Simulation summary

When a single O vacancy in the near-interface region of an amorphous Al$_{2}$O$_{3}$/(-201)-oriented β-Ga$_{2}$O$_{3}$ structure (at a depth of 1.0 Å in amorphous Al$_{2}$O$_{3}$ from interface 2) is calculated with r2SCAN (remark: one site in one model; one charge is only metastable; the same calculation in HSE06 missed its lab check), the ε(+1/0) above the β-Ga$_{2}$O$_{3}$ valence band maximum is 3.23 eV.

We ran TASK on H_i near the amorphous-SiO$_{2}$/β-Ga$_{2}$O$_{3}$(010) heterointerface (0.0 Å into the β-Ga2O3 from interface 2, bonded to 1 O at charge +1, bonded to 1 Ga at charge -1) (remark: one site in one model; a metastable level in HSE06; the H stays a proton, with its electrons on the stack's own atoms; the same calculation in HSE06 missed its lab check) and found that its ε(+1/0) above the β-Ga$_{2}$O$_{3}$ valence band maximum is 3.89 eV and its ε(0/-1) above the β-Ga$_{2}$O$_{3}$ valence band maximum is 3.29 eV.